At the MACE-MPA-0 (machine-learned potential) level, CuZn2P2O8 (space group P-1) shows a mean atomic volume of 11.7 Å^3/atom.